K3NpO9Pu2 (P-3m1)
functional: r2SCAN
net moment: 0.00 μB/atom